Computed values

1. CaLaRh (R-3m, rhombohedral): r2SCAN+rVV10 interband ε2 (3 eV) 9.4, interband ε2 (5 eV) 4.6
2. NaNdGa4Se8 (Fddd, orthorhombic): r2SCAN+rVV10 energy of formation -1.07 eV/atom
3. Ruddlesden-Popper Sr2ZrO4: r²SCAN bulk over shear modulus 1.77, longitudinal sound speed 6.67 km/s, transverse sound speed 3.79 km/s, mean sound speed 4.21 km/s, Debye temperature 503 K, minimum lattice thermal conductivity 1.3 W/(m K)
4. SrLa2P2N6 (P-1, triclinic): r²SCAN hole mass (at 19° from b) 0.60 m_e, hole mass (at 14° from [1−1−1]) 1.8 m_e, hole mass (at 14° from [111]) 14 m_e
5. La2Ir4InSn3 (P-4m2): r²SCAN volume 21.9 Å³/atom
6. Sr3SnTe4 (P4/mmm, tetragonal): r2SCAN+rVV10 mean electron mass 0.20 m_e
7. TiSn2V3(PO4)6 (P1, triclinic): r2SCAN+U shifted to the HSE06 gap refractive index at 589 nm (nearly perpendicular to the ab plane) 1.17, refractive index at 589 nm (at 39° from a) 1.35, refractive index at 589 nm (at 10° from b) 1.88
8. Mg3ZrPd12 (P4/mmm, tetragonal): r²SCAN calculated band gap 0.00 eV